Calculated properties

A surface Ta atom (bonded to 10 Ta, and to Ti of the adsorbate; level with the adsorbate-free surface's top heavy atom) beside the adsorbed product of the step Ti(NMe2)4 → Ti(NMe2)3* + NMe2* on clean Ta(110) (at a coverage of 0.81/nm²) was studied in RPBE ΔSCF on r2SCAN+rVV10 geometries (remark: its lab check passed, but had no case like this; the product may have lower forms), where its E_B(Ta 4f7/2) (E_F = 0, calibrated to one experimental line) equals 21.74 eV and its ΔBE(Ta 4f7/2) vs. the substrate peak equals 0.18 eV.
A surface Ta atom (bonded to 5 N, and to O of the adsorbate; 0.6 Å below the adsorbate-free surface's top heavy atom) beside intact adsorbed AlMe2(OiPr) on uncovered, distorted (100) face of TaN in its cubic phase (at a coverage of 0.65/nm²) was studied in r2SCAN ΔSCF on r2SCAN+rVV10 geometries (remark: its lab check passed, but had no case like this; the thin slab distorts; the surface is metastable, as it has a lower form; the slab is probably too thin, so it may be 0.4 eV off; its calibration, in a metal, may not carry over), where its E_B(Ta 4f7/2) (E_F = 0, calibrated to one experimental line) equals 24.01 eV.